{"formula": "reaction Al(CH3CH(CH2)CH3)2(Cp)* → Al(CH3CH(CH2)CH3)(Cp)* + CH3CH(CH2)CH3* on Al-terminated θ-CuAl2(001)", "xc": "harmonic transition-state theory on RPBE//rev-vdW-DF2", "log₁₀ of the surface reaction probability per collision from the gas phase at 300 °C": -12.9}
{"formula": "reaction Al(N(CH3)2)3* → Al(N(CH3)2)2* + N(CH3)2* on Al/Rh-terminated RhAl(110) precovered with 12.4 F per nm²", "case": "1.77 nm² cell", "xc": "harmonic transition-state theory on r2SCAN+rVV10//rev-vdW-DF2", "remark": "the same calculation in rev-vdW-DF2 missed its lab check on clean surfaces' barriers; the layer has a lower arrangement that the search missed; the surface itself rearranges; the layer rearranges into a lower form than its reference; may include a further rebuilding of the surface; may be too fast, as any rise to the separated fragments isn't counted", "log10 of the reactive sticking probability at 300 °C, assuming no blocking by the layer": 0.0}
{"formula": "reaction Ru(CH2CHCHCH2)(PhEt)* → Ru(CH2CHCHCH)(PhEt)* + H* on Ru(0001) precovered with 1.3 PhEt per nm²", "case": "1.59 nm² cell, PhEt: ethylbenzene", "xc": "harmonic transition-state theory on RPBE//rev-vdW-DF2", "remark": "may be too fast, as any rise to the separated fragments isn't counted", "log10 of the reactive sticking probability at 300 °C, assuming no blocking by the layer": -16.2}
{"formula": "the reaction MoO2Cl2* → MoO2Cl* + Cl* on Mo(110) precovered with 5.3 Cl per nm²", "case": "1.12 nm² cell", "xc": "harmonic transition-state theory on rev-vdW-DF2", "remark": "this method missed its lab check on clean surfaces' barriers; the layer rearranges into a higher form than its reference, and a lower one may exist; may be too fast, as any rise to the separated fragments isn't counted", "log10 of the reactive sticking probability at 300 °C, assuming no blocking by the layer": 0.0}
{"formula": "HCOOH* dissociation to HCOO* + H* on CO/Rh(111) with 9.9 CO species/nm²", "case": "1.01 nm² cell", "xc": "harmonic transition-state theory on rev-vdW-DF2", "remark": "this method missed its lab check on clean surfaces' barriers; the barrier may be too high, as the path starts above the reactants' lowest state; any barrier to entering the layer is left out", "log10 of the reactive sticking probability at 300 °C, assuming no blocking by the layer": -3.8}
{"formula": "the reaction Ir(EtCp)(cod)* → Ir(cyclo[C(CHCH3)CHCHCHCH])(cod)* + H* on Ir(111) precovered with 5.0 O per nm²", "case": "1.61 nm² cell, cod: 1,5-cyclooctadiene", "xc": "harmonic transition-state theory on optB88-vdW//rev-vdW-DF2", "remark": "the same calculation in rev-vdW-DF2 missed its lab check on clean surfaces' barriers; any barrier to entering the layer is left out; may be too fast, as any rise to the separated fragments isn't counted", "log10 of the reactive sticking probability at 300 °C, assuming no blocking by the layer": 0.0}
{"formula": "the reaction SiH3Br* → SiH3* + Br* on Si-terminated C54-TiSi2(111) precovered with 17.6 Si per nm²", "case": "1.36 nm² cell", "xc": "harmonic transition-state theory on r2SCAN+rVV10//rev-vdW-DF2", "remark": "the same calculation in rev-vdW-DF2 missed its lab check on clean surfaces' barriers; the layer has a lower arrangement that the search missed; the surface itself rearranges; counts from the reactant's rearranged layer; the search may have missed a lower arrangement of the layer", "log₁₀ of the surface reaction probability per collision from the gas phase at 300 °C": -2.6}
{"formula": "reaction Ni(iPr-amd)2* → Ni(iPr-amd)* + iPr-amd* on Al/Ni-terminated NiAl(110) precovered with 0.6 iPr-amd per nm²", "case": "1.64 nm² cell, iPr-amd: N,N'-diisopropylacetamidinate", "xc": "harmonic transition-state theory on RPBE//rev-vdW-DF2", "remark": "the barrier may be far too high, as the top wasn't joined to the reactant; any barrier to entering the layer is left out; no saddle, as the path falls straight to the products; may be too fast, as any rise to the separated fragments isn't counted", "log10 of the reactive sticking probability at 300 °C, assuming no blocking by the layer": -37.8}
{"formula": "splitting of surface-bound Si2H6 into adsorbed SiH3SiH2 and one hydrogen adatom on the silicon-terminated (112) face of tetragonal MoSi2 precovered with 7.3 oxygen atoms per square nanometer", "case": "1.24 nm² cell", "xc": "harmonic transition-state theory on RPBE//rev-vdW-DF2", "remark": "the layer has a lower arrangement that the search missed; the surface itself rearranges; counts from the reactant's rearranged layer; may include a further rebuilding of the surface; a lower path may have been missed; any barrier to entering the layer is left out", "log10 of the reactive sticking probability at 300 °C, assuming no blocking by the layer": -8.6}
{"formula": "reaction Ru(chd)(CO)3* → Ru(chd)(CO)2* + CO* on Ru/Si-terminated CsCl-type RuSi(110) precovered with 12.9 Si per nm²", "case": "1.7 nm² cell, chd: 1,3-cyclohexadiene", "xc": "harmonic transition-state theory on RPBE//rev-vdW-DF2", "remark": "may be too fast, as any rise to the separated fragments isn't counted", "log₁₀ of the surface reaction probability per collision from the gas phase at 300 °C": -24.6}